LAK run on Pt2AgSe4 (space group P2/m), neutral Pt vacancy (site 2 of 3), 28-atom cell, from the pure elements (remark: doubtful: it includes the strain energy of another functional's geometry) finished: E_form = 2.36 eV
HSE run on ScFeAl₂ (space group No. 123), (110) face, 4.1 Å thick film (remark: doubtful) finished: spin polarisation near the Fermi level = 11.42 %
GGA-PBEsol run on YTaGe (space group P4/nmm) finished: bulk modulus K = 116 GPa
r2SCAN+D3(BJ) run on TaNbAgS₄ (space group No. 156) finished: average DOS within approximately ±0.2 eV of the Fermi level = 0.388 states/eV per atom
rVV10 run on KC₂N₅H₄O₆ (space group No. 1) finished: E_f = -0.54 eV atom⁻¹
HISS run on La₂Cu₃AuAs₄ (space group No. 115) (remark: doubtful) finished: average DOS within approximately ±0.4 eV of the Fermi level = 0.115 states/eV per atom
SG4 run on Mg₂Ru₂Sn (space group No. 127), (100) face, 9.9 Å thick film finished: vacuum work function = 3.81 eV
HSE run on Ba₂MgAu₆Si (space group No. 166), gold-site palladium, 1/18 substitution finished: average DOS within approximately ±0.4 eV of the Fermi level = 0.367 states/eV per atom
GGA-PBEsol run on ZrPtPd₂ (space group No. 123), neutral palladium on the zirconium site, 32-atom host supercell (remark: doubtful: the average over energy may be far from the value at the Fermi level itself, and can even change the other way) finished: average DOS within approximately ±0.4 eV of the Fermi level = 0.450 states/eV per atom
r2SCAN+rVV10 run on Fe₃Al₂Si (space group No. 194), (101̄0) face, 4.1 Å thick film (remark: doubtful: it includes the strain energy of another functional's geometry) finished: γ_surf = 2.15 J/m²
r²SCAN run on PdCo3SiGe3 (space group Cm), Cu substituting for Pd, 1 in 4 finished: energy of substitution = 0.78 eV
r²SCAN run on Cd₃Hg₄STe₆ (space group No. 8), mercury-site lithium (site 4 of 4), with 25% lithium finished: computed largest spacing between adjacent energy levels near the Fermi level = 0.583 eV, computed energy separation between the highest filled and lowest empty states = 0.000 eV
PBEsol+DMFT run on MgAgAs-type ErNiSb, (110) face, 8.8 Å thick film (remark: 4f levels left out) finished: computed band gap = 0.00 eV
r2SCAN+SOC run on Nb6Si5 (space group C2/c), Zr substituting for Nb (8-fold site), 1 in 24 finished: average DOS within approximately ±0.4 eV of the Fermi level = 0.490 states/eV per atom
r²SCAN run on Nb₄Pd₅ (space group No. 139) finished: a = 8.819 Å, lattice parameter c = 3.728 Å
rev-vdW-DF2 run on V7PbAl4C4 (space group Cm), far pair (remark: doubtful: it includes the strain energy of another functional's geometry) finished: pair interaction energy (negative = attractive) = -1.079 eV
PET-OMAD-S (machine-learned potential) run on La₈AuZn₂ (space group No. 12) finished: volume = 29.0 Å³/atom
WC run on PbN₃Br (space group No. 62), (010) face, 6.3 Å thick film finished: valence band maximum below the vacuum level = 5.95 eV
rev-vdW-DF2 run on Ta2Zn3Al3 (space group Pmmm), In substituting for Zn (next to 4 Al, 4 Ta and 4 Zn), 1 in 12 finished: average DOS within approximately ±0.4 eV of the Fermi level = 0.372 states/eV per atom
r²SCAN run on YCuZn (space group No. 157), zinc-site aluminum, 1/9 substitution finished: average DOS within approximately ±0.4 eV of the Fermi level = 0.644 states/eV per atom
SOGGA run on Co₃NiPt₄Se₁₆ (space group No. 1) (remark: doubtful: it includes the strain energy of another functional's geometry) finished: energy of mixing ΔE_mix (reference states: CoPtSe₄ and NiPtSe₄, both in space group P1) = -4.540 meV atom⁻¹
r2SCAN+SOC run on cubic Cu₃N, copper-site cadmium, 1/24 substitution (remark: doubtful: it includes the strain energy of another functional's geometry) finished: energy of substitution = 0.39 eV
r2SCAN+SOC run on Ba₂Ag₂S₂Se (space group No. 12), (001) face, 17.8 Å thick film (remark: doubtful: it includes the strain energy of another functional's geometry) finished: γ_surf = 0.33 J/m²
PBEsol+U run on La₂YScO₆ (space group No. 146), lanthanum-site strontium (site 2 of 2), 1/6 substitution finished: total magnetization of the cell = 0.957 μ_B, largest on-site spin moment = 0.152 μ_B